Computed values

## tin incorporated in the film on the Si site surrounded by 4 Ti and 3 Si atoms (site 10) in wide sample 10 of silicon contacted with amorphous Ti₀.₅₀Si₀.₅₀
DFT (r2SCAN) results
volume added by the dopant: 8.45 Å³
energy left once the dopant is taken out: 0.00048 eV
volume change left once the dopant is taken out, in size: 0.40 Å³

## As_Ge on the film side of the a-Ti₀.₃₃(Si,Ge)0.67/Si₀.₅Ge₀.₅ interface (site 5, coordinated by 3 Ti and 2 Si, sample 3)
DFT (r2SCAN) results
volume added by the dopant: -2.81 Å³
energy left once the dopant is taken out: 0.00038 eV
volume change left once the dopant is taken out, in size: 0.027 Å³

## Sb for Si in the film (site 5, with 6 Ti and 2 Si as neighbours) at a contact of amorphous Ti0.50Si0.50 on Si, sample 23
DFT (r2SCAN) results
volume added by the dopant: 5.15 Å³
energy left once the dopant is taken out: 0.00086 eV
volume change left once the dopant is taken out, in size: 0.046 Å³

## substitutional Sn on Si site 1 of plane 4, with 4 Si nearest neighbors, in sample 3 of an amorphous Mo₀.₃₃Si₀.₆₇ contact to Si
DFT (r2SCAN) results
volume added by the dopant: 6.63 Å³
energy left once the dopant is taken out: 0.00098 eV
volume change left once the dopant is taken out, in size: 0.44 Å³